Simulation summary

PBE+D3(BJ) gives rock-salt LaP (Fm-3m) (+3% biaxial strain in the (001) plane) an energy relative to the unstrained cell of 27.46 meV/atom and a mean in-plane stress, positive in tension of 5.045 GPa.
PET-MAD-S 1.6 (machine-learned potential) predicts that ZrTaWC3 (No. 164) ([1-100] axis strained uniaxially by -2.4%) has an energy relative to the unstrained cell of 7.153 meV/atom and a uniaxial stress, positive in tension of -8.312 GPa.
PET-OMat-S (machine-learned potential) gives wurtzite gallium nitride (+1% uniaxial strain parallel to [1$\bar{1}$00]) an energy relative to the unstrained cell of 1.098 meV/atom and a uniaxial stress, positive in tension of 3.014 GPa.
PBE gives GaCuSTe (I2$_{1}$2$_{1}$2$_{1}$) ((010) in-plane biaxial strain of -0.8%) an energy relative to the unstrained cell of 0.732 meV/atom and a mean in-plane stress, positive in tension of -0.584 GPa.
PBE gives Zr$_{3}$HfO$_{8}$ (P$\bar{4}$m2) ((001) in-plane biaxial strain of -1.5%) an energy relative to the unstrained cell of 9.285 meV/atom and a mean in-plane stress, positive in tension of -8.432 GPa.
rigid-ion Morse (force field) predicts that delafossite CuScO$_{2}$ (R$\bar{3}$m) (+2.25% shear, axes [11$\bar{2}$0] and [1$\bar{1}$00]) has an energy relative to the unstrained cell of 1.580 meV/atom and a shear stress of 1.768 GPa.
MACE-MPA-0 (machine-learned potential) predicts that IrWO$_{4}$ (Pmmm) (+0.5% uniaxial strain parallel to [100]) (remark: doubtful: it relaxed to a cell whose proportions differ from the given one's by over 8%) has an energy relative to the unstrained cell of 0.268 meV/atom and a uniaxial stress, positive in tension of 1.481 GPa.
PET-OMat-S (machine-learned potential) predicts that cubic indium phosphide (F$\bar{4}$3m) ((001) in-plane biaxial strain of +1%) has an energy relative to the unstrained cell of 1.289 meV/atom and a mean in-plane stress, positive in tension of 0.791 GPa.
PET-MAD-S 1.6 (machine-learned potential) predicts that Ag$_{2}$BaAs$_{2}$ (I4/mmm) (+1.5% uniaxial strain parallel to [100]) has an energy relative to the unstrained cell of 1.241 meV/atom and a uniaxial stress, positive in tension of 1.132 GPa.
rigid-ion Morse (force field) predicts that TiGe$_{2}$O$_{6}$ (C2) (-3% biaxial (010) strain at constant perpendicular cell length) has an energy relative to the unstrained cell of 3.463 meV/atom and a mean in-plane stress, positive in tension of -1.078 GPa.
rigid-ion Morse (force field) predicts that rutile titanium dioxide ((100) in-plane biaxial strain of +0.75%) has an energy relative to the unstrained cell of 1.492 meV/atom and a mean in-plane stress, positive in tension of 3.034 GPa.
PET-MAD-S 1.6+D3(BJ) (machine-learned potential) gives titanium orthosilicate (Cmmm) ((001) in-plane biaxial strain of -0.75%) an energy relative to the unstrained cell of 1.489 meV/atom and a mean in-plane stress, positive in tension of -3.610 GPa.
rigid-ion Morse (force field) gives MgZnO2 (R-3m) (-2.4% biaxial strain in the (0001) plane) an energy relative to the unstrained cell of 13.15 meV/atom and a mean in-plane stress, positive in tension of -9.847 GPa.
PBEsol predicts that zinc-blende aluminum nitride ((111) in-plane biaxial strain of +1%) has an energy relative to the unstrained cell of 3.073 meV/atom and a mean in-plane stress, positive in tension of 4.757 GPa.
MACE-MPA-0 (machine-learned potential) gives HfZrN2 (P4/nmm) (+2.4% shear strain between [100] and [001]) an energy relative to the unstrained cell of 2.224 meV/atom and a shear stress of 2.491 GPa.
MACE-MPA-0 (machine-learned potential) predicts that silica (Pccn) ((100) in-plane biaxial strain of +1.6%) has an energy relative to the unstrained cell of 4.512 meV/atom and a mean in-plane stress, positive in tension of 3.236 GPa.
GFN1-xTB (tight binding) predicts that Al$_{6}$GaAs$_{6}$Sb (R3m) ((0001) in-plane biaxial strain of -1%) has an energy relative to the unstrained cell of 1.792 meV/atom and a mean in-plane stress, positive in tension of -1.296 GPa.
r²SCAN gives HfZrO4 (I41/a) (+3% biaxial strain in the (001) plane, other dimensions held) an energy relative to the unstrained cell of 35.60 meV/atom and a mean in-plane stress, positive in tension of 16.46 GPa.
PBEsol gives a two-dimensional structure of Pb$_{2}$SSe (uniaxial ε = +4% along the shortest lattice translation) an energy relative to the unstrained cell of 7.922 meV/atom and a uniaxial stress, positive in tension of 1.434 N/m.
PET-MAD-S 1.6 (machine-learned potential) predicts that CdAu$_{2}$Pt$_{4}$Li (Pmmm) ((001) in-plane biaxial strain of -1.2%) has an energy relative to the unstrained cell of 2.051 meV/atom and a mean in-plane stress, positive in tension of -1.726 GPa.
MACE-MPA-0 (machine-learned potential) predicts that Fe9Co7 (Pm-3m) (-0.8% uniaxial strain along [110]) has an energy relative to the unstrained cell of 0.692 meV/atom and a uniaxial stress, positive in tension of -2.356 GPa.
r²SCAN predicts that SrCaO$_{4}$ (I422) (+1.5% uniaxial strain parallel to [001]) has an energy relative to the unstrained cell of 1.966 meV/atom and a uniaxial stress, positive in tension of 3.322 GPa.
PBEsol gives SnGe2SeTe2 (P3m1) (-1.5% biaxial strain in the (0001) plane) an energy relative to the unstrained cell of 3.505 meV/atom and a mean in-plane stress, positive in tension of -1.424 GPa.
LDA predicts that AlGaSb$_{2}$ (Cm) (+0.8% uniaxial strain parallel to [001]) has an energy relative to the unstrained cell of 0.369 meV/atom and a uniaxial stress, positive in tension of 0.549 GPa.